[DFT (r2SCAN)] Mn₅Pd in P-62m: density of states within about 0.2 eV of the Fermi energy = 1.318 states/eV per atom, G_VRH = 86.85 GPa, VRH Young's modulus = 236.8 GPa, elastic modulus C11 = 377.8 GPa, elastic modulus C12 = 281.6 GPa, elastic modulus C13 = 190.6 GPa
[r2SCAN-L] ScRh₄In₃ in R-3m, under +6.75% shear between [1-100] and [0001] (remark: doubtful: the average over energy may be far from the value at the Fermi level itself, and can even change the other way): density of states within about 0.2 eV of the Fermi energy = 0.486 states/eV per atom
[GAM] TiIr₂Ga in Fm-3m: density of states within about 0.2 eV of the Fermi energy = 1.196 states/eV per atom, Fermi velocity averaged over the Fermi surface = 2.020 10⁵ m/s
[MS-B86bl] VFe₃ in Pm-3m (remark: doubtful): density of states within about 0.2 eV of the Fermi energy = 1.024 states/eV per atom, Fermi velocity averaged over the Fermi surface = 2.262 10⁵ m/s, spin polarization around the Fermi energy = -79.30 %, largest atomic spin magnetic moment = 2.180 μB
[OFR2] NbCuTe2 in P21/m: density of states within about 0.2 eV of the Fermi energy = 0.336 states/eV per atom
[DFT (r2SCAN)] CeIrAl₄Si₂ in P4/mmm (remark: doubtful: the average over energy may be far from the value at the Fermi level itself, and can even change the other way): density of states within about 0.2 eV of the Fermi energy = 0.663 states/eV per atom
[DFT (r2SCAN)] MoNb₃CrN₅ in Imm2: density of states within about 0.2 eV of the Fermi energy = 0.392 states/eV per atom, spin polarization around the Fermi energy = 15.05 %, largest atomic spin magnetic moment = 2.806 μB
[DFT (LDA)] KCu3S2 in R-3m: density of states within about 0.2 eV of the Fermi energy = 0.172 states/eV per atom
[OFR2] MgRuIn in Amm2, ε_biax = -2.4% in the (001) plane (remark: doubtful: the average over energy may be far from the value at the Fermi level itself, and can even change the other way): density of states within about 0.2 eV of the Fermi energy = 0.424 states/eV per atom
[r2SCAN+rVV10] HfZrWSe₆ in P312: density of states within about 0.2 eV of the Fermi energy = 0.600 states/eV per atom
[DFT (PBEsol)] Zr₅WZn₂ in I4/mmm, ε_biax = -1% in the (110) plane: density of states within about 0.2 eV of the Fermi energy = 1.062 states/eV per atom, strain energy = 1.001 meV/atom, mean biaxial stress (tension positive) = -0.834 GPa
[DFT (r2SCAN)] CaAlCl₆ in Fm-3m: density of states within about 0.2 eV of the Fermi energy = 1.042 states/eV per atom
[DFT (PBEsol)] Nb₂Co₇ in C2/m, ε_biax = -1.6% in the (100) plane: density of states within about 0.2 eV of the Fermi energy = 1.520 states/eV per atom, spin polarization around the Fermi energy = -41.31 %, largest atomic spin magnetic moment = 0.865 μB, mean biaxial stress (tension positive) = -4.256 GPa
[SCAN] Y₂Pt₄ZnIn₃ in P-4m2: density of states within about 0.2 eV of the Fermi energy = 0.397 states/eV per atom
[LDA (VWN)] ScTiSnN in P-3m1: density of states within about 0.2 eV of the Fermi energy = 0.494 states/eV per atom
[EV93] Sc₂Ni₂Zn in Immm, under biaxial strain of -2.25% in the (010) plane, other dimensions fixed: density of states within about 0.2 eV of the Fermi energy = 0.628 states/eV per atom